Simulation summary

a-SiO2 with an OH site density of 4.1 sites/nm², (cyclopentadienyl)tris(dimethylamido)hafnium adsorbed on a full inhibitor layer of 2,2,6,6-tetramethyl-3,5-heptanedione (enol) (bound by Hthd + OH* → C11H19O2* + H2O; 1.4 per nm²), 1.45 nm² cell, gas at 10 Pa / transition-state theory on optB88-vdW//r²SCAN+rVV10 (remark: not checked against measurements; one patch of a glass that a learned potential made; the reference layer relaxed to a lower form; the slab has a lower form; with estimated vibrations) / log10 θeq of the intact molecule at 250 °C, neglecting reactions: -4.4